DFT results

Ag2MgSiTe4 (I-42m)
functional: r2SCAN+rVV10
net magnetization: 0.00 Bohr magnetons per atom

monoclinic BaY$_{2}$Si$_{3}$O$_{10}$ (P2$_{1}$/m)
functional: PBE0
net magnetization: 0.00 Bohr magnetons per atom

orthorhombic Sr$_{2}$CaAlO$_{4}$F (Fmmm)
functional: r²SCAN
net magnetization: 0.00 Bohr magnetons per atom

monoclinic V$_{3}$CrC (C2/m)
functional: r²SCAN
net magnetization: 0.00 Bohr magnetons per atom